Calculated properties

HSE06 predicts that V_Ge near the GeO2/Ge(001) interface (7.9 Å into the Ge from interface 1, at a site bonded to 4 Ge) (remark: one site in one model; one charge is only metastable; a nearby site is lower; a lower state of another sort isn't counted; not converged with the cell's size; this method missed its lab check) has a vertical CTL (-3 → -4) referenced to the Ge VBM of 1.09 eV, an E_relax after vertical transition (-3 → -4) of 0.15 eV, a vertical CTL (-4 → -3) referenced to the Ge VBM of 0.86 eV, an E_relax after vertical transition (-4 → -3) of 0.09 eV and a ΔQ = (Σ mi ΔR_i²)^½ between charge states -3 and -4 of 2.6 amu^½ Å.
HSE06 predicts that V_Ge near the SiO2/Ge(001) interface (7.7 Å into the Ge from interface 1, at a site bonded to 4 Ge) (remark: one site in one model; one charge is only metastable; not converged with the cell's size; this method missed its lab check) has a vertical CTL (0 → -1) referenced to the Ge VBM of 0.06 eV, an E_relax after vertical transition (0 → -1) of 0.09 eV, a vertical CTL (-1 → 0) referenced to the Ge VBM of -0.11 eV, an E_relax after vertical transition (-1 → 0) of 0.08 eV and a ΔQ = (Σ mi ΔR_i²)^½ between charge states 0 and -1 of 2.3 amu^½ Å.